We ran rev-vdW-DF2 on HCO on PF$_3$-precovered Rh(111) (3.0 PF$_3$/nm²) (1.01 nm² cell) and found that its q$_{Bader}$(ads) is -0.36 e, its adsorption-induced work function change is -0.06 eV and its highest unscaled harmonic adsorbate frequency ω$_{max}$ is 2872 cm-1.
When the gas-phase dissociative electron attachment e⁻ + ZnH(OSiMe3) → Zn(OSiMe3) + H⁻ is calculated with CCSD(T)//ωB97X-D3(BJ) (remark: not checked against measurements), the thermochemical reaction threshold ΔE(0 K) is 2.78 eV.
When the gas-phase dissociation Ru(acac)2(cod) → Ru(acac)2 + cod (acac: acetylacetonato, cod: 1,5-cyclooctadiene) is calculated with PBE0-D3(BJ)//ωB97X-D3(BJ) (remark: not checked against measurements), the bond dissociation energy at 0 K is 2.17 eV.
We ran transition-state theory on ωB97M-V//r²SCAN+rVV10 on the reaction O-H* + WF6 → O-WF5* + HF (first ligand exchange) on α-quartz SiO2(10-10) with 7.6 vicinal silanols per nm² (1.31 nm² cell) (remark: r2SCAN+rVV10 missed its lab check on barriers) and found that its log k (base 10, s⁻¹) referenced to the adsorbed state, T = 300 °C is 6.1 and its log k (base 10, s⁻¹) referenced to the adsorbed state, T = 400 °C is 6.8.
When an O atom (bonded to 1 In and 2 Ga; 3.76 Å from the defect) at an O vacancy holding one H (charge +1; as H on metal; the missing O was bonded to 1 In and 2 Ga; nearest metals Ga at 2.1 Å, In at 2.5 Å, Ga at 2.6 Å, Ga at 3.2 Å and Ga at 3.4 Å) in non-crystalline In–Ga–Zn oxide with [In]:[Ga]:[Zn] = 1:4:1 is calculated with r2SCAN (remark: not checked against measurements; a learned potential made the glass; without the cell's charged background, about 0.2 eV higher per unit of positive charge; with the core hole its sign may differ), the initial-state contribution to the O 1s binding energy shift from the average over O atoms in the defect-free film is 0.24 eV and the ΔE$_B$(O 1s, initial state) with respect to the same site in the defect-free cell is 0.14 eV.
We ran r²SCAN+rVV10 on a gain peak (mostly the umbrella of CH3 bonded to Pt; the higher in wavenumber of 2 such) in the infrared difference spectrum (after less before, reacting groups only, field normal to the surface, 20 cm-1 line width) of the step Pt(MeCp)Me3 → C9H15Pt* + H* (Pt(MeCp)Me3 dissociates at a C-H bond of the ring's methyl) on Ru(0001), with a quarter layer of O in hcp hollows (2×2) (1.0 nm² cell) (remark: such values missed their lab check in r2SCAN+rVV10; the product may have lower forms) and found that its harmonic frequency is 1277 cm-1.
We ran LAK on r²SCAN geometries on an O atom (bonded to 4 In and 1 Zn; 3.38 Å from the defect) at interstitial H (charge +1; as a hydroxyl; nearest metals Zn at 2.4 Å, Zn at 2.5 Å, In at 2.6 Å, Zn at 2.6 Å and Zn at 3.0 Å) in amorphous In-Zn mixed oxide with a molar In-to-Zn ratio of 2:1 (remark: such values missed their lab check; a learned potential made the glass; the sign means little, as η is near 1) and found that its ¹⁷O QCC (C_Q) is -1.00 MHz.
We ran rev-vdW-DF2 on the barrier-top configuration for H diffusion into ferromagnetic Ni(100) (1.8 H atoms/nm², between its most stable site on the surface and that up to 2.15 Å deep) and found that its z(H) − z(top atoms of clean surface) is -1.03 Å, its H–Ni NN distance is 1.54 Å, its Bader charge of the hydrogen atom is -0.16 e and its Δm of the slab is -0.8 μ_B.
When a surface O atom (bonded to Ga, and to Mo of the adsorbate; 0.6 Å below the adsorbate-free surface's top heavy atom) beside the adsorbed product of the step O-MoF5* + H2O → O-MoF4(OH)* + HF (earlier: MoF6 binds at O-H and loses F as HF) on amorphous InGaZnO$_4$ with 6.9 OH groups/nm² (coverage 0.86 per nm²) is calculated with r²SCAN ΔSCF on r²SCAN+rVV10 geometries (remark: its lab check passed, but had no case like this; one small patch, and a learned potential made the glass; the surface is metastable, as it has a lower form; the product may have lower forms; less sure, as electrons probably drifted into a level that the hole pulls down), the E$_B$(O 1s) (adsorbate-free surface E$_{vac}$ = 0, calibrated to one experimental line) is 536.48 eV, the binding energy offset of the oxygen 1s photoemission peak from the substrate's own peak is 1.94 eV and the ΔBE_final(O 1s) vs. substrate peak is 0.02 eV.
When Os on Zr's site in monoclinic ZrO2 (P21/c) (charge -3, spin 1/2, about C1 symmetry, nucleus: Zr with 7 O at 2.05 to 2.36 Å, 3.65 Å from the atom with the most spin) is calculated with HSE06 (remark: hardly checked against measurements for such a metal; this charge is never the stable one; the isotropic part is numerically unsure by about 3 MHz; the isotropic part lacks core polarization), the A(⁹¹Zr) principal value (smallest in magnitude) is -4.29 MHz, the ⁹¹Zr hyperfine interaction tensor eigenvalue of second-largest magnitude is -4.88 MHz and the A(⁹¹Zr) principal value (largest in magnitude) is -6.61 MHz.
We ran RPBE on r²SCAN geometries on niobium on the vanadium site (Nb$_\text{V}$) in hexagonal N1 V1 (P$\bar{6}$m2) (remark: not checked against measurements) and found that its dissolution energy of Nb with elemental bulk Nb and V as reference states is 0.56 eV.
When the reaction CH3OH* → CH3O* + H* on Mo(321) precovered with 1.2 C6H6 per nm² (1.67 nm² cell) is calculated with RPBE//rev-vdW-DF2 (remark: any barrier to entering the layer is left out), the transition-state level on the energy profile, with the gas-phase reactant as zero is 0.11 eV.
We ran r2SCAN on a freestanding nanowire (growth direction [110], diameter 0.46 nm) of cubic Al2 Sc1 (Fd$\bar{3}$m) (5 atoms per repeat, as Al3Sc2) (remark: magnetic here, unlike the bulk, perhaps spuriously; a lower magnetic state may have been missed) and found that its electronic DOS per atom at the Fermi energy (smearing applied, Fermi energy in the bandgap) is 0.0041 states/(eV atom).
When a bilayer of PtSSe (Se-Pt-S from the bottom) on PtS2 with its upper layer shifted 7/12 of the cell's long diagonal from AbC CaB stacking (sites lettered from the bottom, anions in capitals, strained to a common lattice, AbC AbC is at 1/3) is calculated with r²SCAN+rVV10 (remark: not checked against measurements), the stacking energy relative to AbC AbC is 17.65 meV per unit cell, the spacing of the atomic planes bounding the van der Waals gap is 3.173 Å and the change in electrostatic potential from the bottom vacuum to the top vacuum is -596.0 mV.
We ran HSE06 on r²SCAN geometries on an O atom (bonded to 4 In; 3.81 Å from the defect) (the higher in coupling of 2 such) at an O vacancy holding one H (charge -1; as H on metal; the missing O was bonded to 1 In and 2 Ga; nearest metals Ga at 1.6 Å, In at 1.7 Å, Ga at 2.1 Å, In at 3.5 Å and In at 3.6 Å) in non-crystalline In–Ga–Zn oxide with [In]:[Ga]:[Zn] = 4:1:1 (remark: such values missed their lab check; a learned potential made the glass; it may ionize in a larger cell; metals trap two of the electrons, and in HSE06 such forms are almost never as stable as charge +1) and found that its ¹⁷O QCC (C_Q) is 2.30 MHz.
We ran HSE06 on S on N's site next to a vacancy of N in wurtzite GaN (P63mc) (net spin 1 μB at charge +1 and 0 μB at charge 0) (remark: such barriers missed their lab check, and real ones can be far lower) and found that its classical electron-capture energy barrier from the crossing of the configuration-coordinate curves, initial charge +1 is 0.00 eV, its Marcus activation energy for electron capture by the defect in charge state +1 is 0.00 eV, its classical hole capture barrier at charge 0 from the configuration coordinate diagram is 1.61 eV and its Marcus barrier for hole capture in charge state 0 is 1.15 eV.
When a Cl atom (bonded to 2 Ga of the surface; one of 2 alike) of reacted Si2Cl6 (split into Cl4Si2 (on O) and 2 × Cl (on Ga)) on clean β-Ga$_2$O$_3$(010) surface (coverage 0.73 per nm²) is calculated with HSE06 ΔSCF on r²SCAN+rVV10 geometries (remark: its lab check passed, but had no case like this; the surface is metastable, as it has a lower form; other products may be lower), the E$_B$(Cl 2p3/2) (adsorbate-free surface E$_{vac}$ = 0, calibrated to one experimental line) is 205.29 eV.
We ran r²SCAN+rVV10 on a surface Si atom (bonded to 4 N; 0.2 Å below the adsorbate-free surface's top heavy atom) beside reacted SF6 (split into F2S (on N) and 4 × F (on Si)) on bare β-Si3N4(0001) (coverage 0.67 per nm²) (remark: the surface is metastable, as it has a lower form; other products may be lower) and found that its shortest Si–N bond length is 1.70 Å and its maximum Si–N bond length is 1.74 Å.
We ran rev-vdW-DF2 on an ordered monolayer of the thiol C6HF5S (R-SH → RS* + H*, R = pentafluorophenyl, H* on a surface anion) on clean monoclinic HfO$_2$(001) (3.79 molecules per nm², 2 per cell) (remark: this kind of calculation missed its lab check) and found that its film thickness from the topmost atom of the uncoated substrate to the topmost atom of the monolayer, ignoring hydrogen is 5.9 Å.
When the entrance complex for the Al(CH$_2$)(CH$_3$)Cl + OH abstraction channel of the gas-phase O + Al(CH$_3$)$_2$Cl reaction (triplet) is calculated with r²SCAN-D4//ωB97X-D3(BJ) (remark: not checked against measurements), the enthalpy minus the summed enthalpies of the isolated reactants, all at 298 K is -182.8 kJ mol⁻¹.
When a surface O atom (bonded to 2 H and La; donating an H bond to O; 0.1 Å above the adsorbate-free surface's top heavy atom) beside intact adsorbed acetylacetone (enol) on hydroxylated hexagonal La2O3(0001), with 10.0 OH per nm² (coverage 0.83 per nm²) is calculated with r²SCAN ΔSCF on r²SCAN+rVV10 geometries (remark: its lab check passed, but had no case like this; one of several forms of this termination; the surface is metastable, as it has a lower form; the substrate's O line converged slowly; at best metastable, as a reacted form is lower; a bond of the surface opens; a little less sure, as it converged slowly), the binding energy offset of the oxygen 1s photoemission peak from the substrate's own peak is 4.88 eV and the ΔBE_final(O 1s) vs. substrate peak is 2.19 eV.
When tantalum on the aluminum site (TaAl) in 2H-AlN (charge +1, spin 1/2, about Cs symmetry, nucleus: Al with 4 N at 1.87 to 1.91 Å, 3.03 Å from the atom with the most spin) is calculated with r²SCAN on HSE06 geometries (remark: the sign means little, as η is near 1), the ²⁷Al quadrupolar coupling constant is 4.55 MHz.
We ran r2SCAN on a Zn atom (bonded to 4 O at 1.92 to 2.05 Å) in amorphous In-Ga-Zn oxide (In:Ga:Zn = 1:1:4) (defect-free, quenched sample 6) (remark: such values missed their lab check; a learned potential made the glass) and found that its electric quadrupole interaction constant C_Q(⁶⁷Zn) is 20.3 MHz and its asymmetry parameter η of the electric field gradient tensor is 0.62.
We ran HSE06 on O on N's site next to a vacancy of B in BN (F-43m) (charge +1, spin 3/2, about C3v symmetry, nucleus: O with 3 B at 1.55 Å, part of the defect, 2.81 Å from the atom with the most spin) (remark: a state with opposed spins is lower; not HSE06's ground state) and found that its p-projected spin magnetization within the atom's PAW sphere is 0.048 electrons.